crystal; system; method; remark; harmonic free energy of adsorption at 10 Pa (200 °C) [eV]; harmonic free energy of adsorption at 10 Pa (300 °C) [eV]; harmonic free energy of adsorption at 10 Pa (400 °C) [eV]
MoBr3 adsorbed on Mo/Si-terminated tetragonal MoSi2(110); -; r2SCAN+rVV10//rev-vdW-DF2; the same calculation in rev-vdW-DF2 missed its lab check on binding energies; -3.45; -3.16; -2.87
SiHI3/TaSi2(10-12) (Si-terminated); -; rev-vdW-DF2; this method missed its lab check on binding energies; 0.64; 0.90; 1.17
SiH3CH3 on Co/Si-terminated CoSi(100); -; rev-vdW-DF2; this method missed its lab check on binding energies; -0.02; 0.23; 0.47
Al(CH3CH(CH2)CH3)Br2 adsorbate on a γ-TiAl(110) slab with a terminating Al layer; -; r2SCAN+rVV10//rev-vdW-DF2; "the same calculation in rev-vdW-DF2 missed its lab check on binding energies; the slab's lower magnetic state isn't used"; -0.66; -0.38; -0.10
surface-bound WCl5 on silicon-terminated tetragonal WSi2(112); -; rev-vdW-DF2; this method missed its lab check on binding energies; -1.45; -1.17; -0.88
SiH3N(CH3)2 adsorbed on Si/Ti-terminated C54-TiSi2(131) (axes a < b < c); -; optB88-vdW//rev-vdW-DF2; "the same calculation in rev-vdW-DF2 missed its lab check on binding energies; some starts fell apart, so it may be short-lived"; -0.39; -0.10; 0.18
BBr3(ads) on Mo(110); -; rev-vdW-DF2; "this method missed its lab check on binding energies; some starts fell apart, so it may be short-lived"; 0.42; 0.67; 0.92
AlH2(CH3CH(CH3)O) adsorbed at the Al-terminated (110) face of Al3Ti; -; rev-vdW-DF2; this method missed its lab check on binding energies; -0.96; -0.67; -0.39
Mo(C6H6)2/Mo3Si(110) (Si-terminated); -; optB88-vdW//rev-vdW-DF2; the same calculation in rev-vdW-DF2 missed its lab check on binding energies; 0.16; 0.41; 0.65
AlCl3 adsorbed on Ir(111); -; RPBE//rev-vdW-DF2; the same calculation in rev-vdW-DF2 missed its lab check on binding energies; 0.45; 0.70; 0.95
SiH3OC(CH3)(CHC(CH3)(O))/Ru(10-11); -; rev-vdW-DF2; "this method missed its lab check on binding energies; a lower, chelated state may have been missed; some starts fell apart, so it may be short-lived"; 0.18; 0.46; 0.73
atomic Zn adsorbed on Rh(111); -; RPBE//rev-vdW-DF2; the same calculation in rev-vdW-DF2 missed its lab check on binding energies; -0.24; -0.04; 0.16
N2H4 on Hf/N-terminated HfN(100); -; r2SCAN+rVV10//rev-vdW-DF2; "the same calculation in rev-vdW-DF2 missed its lab check on binding energies; the program warned about an electronic state"; -0.30; -0.05; 0.21
CH2NH/Al3Ta(110) (Al-terminated); -; r2SCAN+rVV10//rev-vdW-DF2; the same calculation in rev-vdW-DF2 missed its lab check on binding energies; -0.32; -0.04; 0.23
Al(dmap)(CH3)2 adsorbed on Al-terminated θ-CuAl2(001); dmap: 1-dimethylamino-2-propoxide; rev-vdW-DF2; this method missed its lab check on binding energies; -0.19; 0.11; 0.40
adsorbed SiH3CH2CHCH2 on Ni–Si-terminated NiSi(010) (lattice constants ordered b < a < c); -; rev-vdW-DF2; this method missed its lab check on binding energies; -1.17; -0.85; -0.53
CoH(PF3)4 on Al/Co-terminated CoAl(110); -; r2SCAN+rVV10//rev-vdW-DF2; "the same calculation in rev-vdW-DF2 missed its lab check on binding energies; the slab's lower magnetic state isn't used"; 0.75; 1.03; 1.30
NbI3/NbSi2(10-12) (Si-terminated); -; RPBE//rev-vdW-DF2; "the same calculation in rev-vdW-DF2 missed its lab check on binding energies; the surface itself rearranges"; -1.90; -1.59; -1.28
MoO2Br2/β-Mo2N(001) (mixed Mo/N termination); -; rev-vdW-DF2; this method missed its lab check on binding energies; -4.01; -3.71; -3.41
SiH3CH3 on Si/Ti-terminated Ti5Si3(0001); -; optB88-vdW//rev-vdW-DF2; "the same calculation in rev-vdW-DF2 missed its lab check on binding energies; the program warned about an electronic state"; -1.12; -0.86; -0.60
HN(CH3)2/δ-Ni2Si(100) (Ni-terminated, axes b < a < c); -; RPBE//rev-vdW-DF2; the same calculation in rev-vdW-DF2 missed its lab check on binding energies; 0.52; 0.77; 1.02
Al(C2H5)2(acac) adsorbed on Al-terminated RuAl(100); acac: acetylacetonate; optB88-vdW//rev-vdW-DF2; the same calculation in rev-vdW-DF2 missed its lab check on binding energies; -1.29; -0.94; -0.60
CH3NCH2 on Al/Ir-terminated IrAl(110); -; r2SCAN+rVV10//rev-vdW-DF2; the same calculation in rev-vdW-DF2 missed its lab check on binding energies; -0.45; -0.17; 0.11
CH4(ads) on Pt(111); -; r2SCAN+rVV10//rev-vdW-DF2; the same calculation in rev-vdW-DF2 missed its lab check on binding energies; 0.61; 0.76; 0.92